Mn2Ni4PtPd (Pmmm), +2.25% biaxial strain in the (001) plane, other dimensions held
functional: DFT-HSE06
magnetization M: 1.56 μ_B/atom